Computed values

Q: What does HISS give for the (010) surface plane of Cd₂Rb₂OSe₂ (C2/m) (4.3 Å film)?
A: The ionisation energy is 3.71 eV.

Q: What does HSE06 hybrid DFT give for the (010) surface of GaAlS3 (Pnma) (3.6 Å film)?
A: The ionisation energy is 7.30 eV.

Q: What does HSE12s give for the (11-20) surface of Hf2ZrSiC4 (P3m1) (5.2 Å film)?
A: The ionisation energy is 3.90 eV.

Task: estimate the HSE03+SOC result for the (001) surface plane of orthorhombic perovskite GaYO₃ (10.5 Å film).
Answer: ionisation energy 6.95 eV

Q: What does revTPSS give for the (100) surface plane of MgLiBN₂ (I4̄m2) (3.8 Å film)?
A: The ionisation energy is 4.69 eV.

Task: estimate the HSE06 hybrid DFT result for the (10-10) surface of Pb5CdS6 (P-3m1) (3.6 Å film).
Answer: ionisation energy 4.89 eV

Q: What does LDA+U give for the (010) surface of BaMnF4 (Cmc21) (7.5 Å film) (remark: not the ground state)?
A: The ionisation energy is 5.31 eV.

Task: estimate the r2SCAN meta-GGA result for the (010) surface of K2Ti2O5 (C2/m) (7.5 Å film).
Answer: ionisation energy 5.72 eV

Q: What does HSE06 hybrid DFT give for a Se_S× center (site 4 of 5) in a sheet of Sn₄GeS₅Se₅ (30-atom cell) (remark: doubtful)?
A: The ionisation energy is 6.80 eV.

Task: estimate the rMS-RPBEl result for the (110) surface plane of strontium pyroniobate (C2/m) (5.6 Å film).
Answer: ionisation energy 6.27 eV

Q: What does BLYP give for the (110) surface plane of PbSrSe₂ (P4/mmm) (15.4 Å film)?
A: The ionisation energy is 3.89 eV.

Q: What does HSEsol give for a neutral Hf-on-Sn antisite in a sheet of Hf2SnSe6 (36-atom cell)?
A: The ionisation energy is 6.41 eV.

Task: estimate the r2SCAN+D3(BJ) result for a 2D sheet of Ga₂TeS (P3̄m1) (1 layer) (remark: doubtful).
Answer: ionisation energy 5.01 eV

Task: estimate the HSE06 hybrid DFT result for the (001) surface plane of TiZrMgO₅ (C2/m) (10.2 Å film).
Answer: ionisation energy 6.72 eV

Task: estimate the r2SCAN meta-GGA result for the (112̄0) surface plane of AlGaBa (P6̄m2) (4.4 Å film).
Answer: ionisation energy 2.86 eV

Q: What does r2SCAN meta-GGA give for the (001) surface of GaAlP2 (P2/m) (6.5 Å film)?
A: The ionisation energy is 5.75 eV.